Simulation summary

When Al substituting for Rh in CaRhN (P42/mmc) (1 in 8) is calculated with PBEsol, the density of states within about 0.4 eV of the Fermi level is 0.435 states/eV per atom. When PdBiAs (P2$_{1}$3, cubic) is calculated with PET-MAD-S 1.6 (machine-learned potential), the volume is 22.0 Å³ per atom. We ran MS-PBEl on the (110) face of FrInO$_{2}$ (I$\bar{4}$2d, tetragonal) (20.2 Å thin film) (remark: doubtful: the cell may not be fully relaxed) and found that its electron affinity is 2.57 eV. We ran HSE06 on the (001) face of Ti$_{5}$O$_{2}$ (C2/c, monoclinic) (10.7 Å thin film) and found that its work function is 2.92 eV. We ran MACE-MPA-0 (machine-learned potential) on Nb$_{4}$AlB (P4/mcc, tetragonal) and found that its elastic constant C44 is 112.5 GPa, its Poisson's ratio (Hill average) is 0.321, its longitudinal speed of sound in a polycrystal is 6.556 km/s, its transverse speed of sound in a polycrystal is 3.370 km/s and its elastic Debye temperature is 447.1 K. We ran r2SCAN on a Ta atom occupying an Y lattice site (TaY) (site 1 of 3) in Y$_{5}$Ag (P4/mmm, tetragonal) (site fraction 1/20) and found that its density of states within about 0.4 eV of the Fermi level is 1.296 states/eV per atom. We ran PBEsol on a neutral Pt-on-Rh antisite defect (PtRh) in RhPtPdSn (Pmmm, orthorhombic) (32-atom supercell, referenced to the pure elements) and found that its formation energy is -0.29 eV. We ran r2SCAN on the (010) face of TiAu$_{9}$ (C2/m, monoclinic) (4.0 Å thin film) and found that its surface energy is 1.07 J/m². We ran r2SCAN on the (100) face of ZrIn$_{3}$ (I4/mmm, tetragonal) (8.4 Å thin film) and found that its mean distance to the nearest neighbour is 3.023 Å, its distance between the film's outermost nuclei is 6.662 Å and its shortest distance between two atoms is 2.987 Å. When the (100) face of ScMn$_{4}$P$_{2}$ (P4$_{2}$/mnm, tetragonal) (13.5 Å thin film) is calculated with PBEsol (remark: doubtful), the calculated band gap is 0.00 eV. When Rh$_{2}$CuAl$_{3}$ (P2/m, monoclinic) is calculated with HISS (remark: doubtful: the cells may differ in a second way, such as a distortion that only some of them made, so their differences needn't come from the stated change), the density of states within about 0.4 eV of the Fermi level is 0.293 states/eV per atom. We ran r2SCAN on the (100) face of VRuNiGa (I$\bar{4}$m2, tetragonal) (5.7 Å thin film) and found that its work function is 4.61 eV. We ran r2SCAN on Hf$_{4}$IrAuSi$_{4}$ (P4/m, tetragonal) and found that its reflectance at 589 nm is 49.19 %, its refractive index at 589 nm is 3.538, its extinction coefficient at 589 nm is 2.695, its refractive index at 193 nm is 2.189 and its extinction coefficient at 193 nm is 2.359. We ran PBEsol on a neutral Cu monovacancy (VCu) in AuCu$_{2}$GeTe$_{4}$ (I$\bar{4}$2m, tetragonal) (32-atom supercell, referenced to the pure elements) and found that its formation energy is 0.57 eV. When the (10$\bar{1}$1) face of SrMn$_{2}$F$_{6}$ (P$\bar{3}$1m, trigonal) (14.0 Å thin film) is calculated with r2SCAN, the calculated band gap is 2.67 eV. We ran PBEsol on CaAgAu$_{3}$P$_{2}$ (Amm2, orthorhombic) and found that its formation energy is -0.35 eV per atom. When the (110) surface of TiW3 (Fm-3m) (4.4 Å film) is calculated with HSE06 (remark: doubtful: it includes the strain energy of another functional's geometry), the surface energy is 3.19 J/m². We ran r2SCAN on the (110) face of MgLa$_{2}$Zn (Fm$\bar{3}$m, cubic) (8.0 Å thin film) and found that its mean distance to the nearest neighbour is 3.220 Å, its distance between the film's outermost nuclei is 5.937 Å and its shortest distance between two atoms is 3.109 Å. We ran GFN1-xTB (tight binding) on Na$_{2}$Pb$_{25}$Se$_{27}$ (I4mm, tetragonal) (intermediate pair) and found that its interaction energy of the pair (negative for attraction) is 1.096 eV. We ran r2SCAN on the (100) face of Hg$_{5}$S$_{2}$Te$_{3}$ (I$\bar{4}$m2, tetragonal) (8.9 Å thin film) (remark: doubtful: the cells may differ in a second way, such as a distortion that only some of them made, so their differences needn't come from the stated change) and found that its electron affinity is 4.56 eV. We ran MS1 on a Sb atom occupying a S lattice site (SbS) (site 4 of 4) in Hg$_{2}$ZnS$_{2}$Se (Cm, monoclinic) (site fraction 1/12) (remark: doubtful: it includes the strain energy of another functional's geometry) and found that its substitution energy is 1.80 eV. When a neutral Al-on-W antisite defect (AlW) in Ti$_{2}$WAl (Fm$\bar{3}$m, cubic) (32-atom supercell) is calculated with TM, the density of states within about 0.4 eV of the Fermi level is 0.589 states/eV per atom. We ran MACE-MPA-0 (machine-learned potential) on Cu$_{5}$Ag$_{4}$ (I4/mmm, tetragonal) and found that its volume is 14.7 Å³ per atom. When the (110) face of AgCuAu$_{2}$Sn$_{2}$ (Cmme, orthorhombic) (10.6 Å thin film) is calculated with r2SCAN+SOC (remark: doubtful: it includes the strain energy of another functional's geometry), the surface energy is 0.69 J/m². When the (110) surface of TiVMoCo (P4mm) (8.5 Å film) is calculated with LDA (remark: doubtful: it includes the strain energy of another functional's geometry), the surface energy is 2.66 J/m². We ran r2SCAN on a neutral Cd monovacancy (VCd) (site 1 of 2) in PbCd$_{2}$Hg$_{2}$Se$_{5}$ (P1, triclinic) (30-atom supercell, referenced to the pure elements) (remark: doubtful: it includes the strain energy of another functional's geometry) and found that its formation energy is 2.56 eV. When the (10-10) surface of Sr2Au3Ga6 (P-62m) (13.6 Å film) is calculated with AM05, the work function is 3.01 eV. When the (101) face of ZrMnGe$_{2}$ (P4/nmm, tetragonal) (10.4 Å thin film) is calculated with PBEsol, the surface energy is 1.93 J/m². We ran r2SCAN on an Al atom occupying a Ni lattice site (AlNi) in infinite-layer LaNiO$_{2}$ (site fraction 1/8) and found that its lattice constant a is 3.939 Å, its lattice constant c is 3.389 Å, its mean distance from the doped site to its 4 nearest neighbours is 1.881 Å and its change in volume per atom is 0.108 %. When the (010) face of Ag$_{3}$Cd$_{2}$BiO$_{6}$ (C2/m, monoclinic) (10.1 Å thin film) is calculated with v2-sregTM (remark: doubtful: the gap is so narrow that the bands may be crossed or inverted), the calculated band gap is 0.07 eV. When P substituting for B in Co21Ga2B6 (Fm-3m) (1 in 6) is calculated with PBEsol, the density of states within about 0.4 eV of the Fermi level is 1.133 states/eV per atom, the spin polarisation near the Fermi level is -37.75 %, the net spin moment of the cell is 18.92 μB and the largest spin moment on one atom is 1.634 μB. When Ta$_{2}$Ga$_{2}$O$_{2}$BrCl$_{7}$ (P1, triclinic) is calculated with r2SCAN+rVV10, the hole mass (harmonic mean over directions) is 0.780 m_e.